Calculated properties

crystal & symmetry & case & functional & density of states within about 0.2 eV of the Fermi level [states/eV per atom] \\
\hline
In4BSb5 & R3m & - & GGA-PBEsol & 0.099 \\
Co$_2$N (dicobalt nitride) & Pnnm & [010], [100] shear strain component = +3.6% & HLE17 & 0.785 \\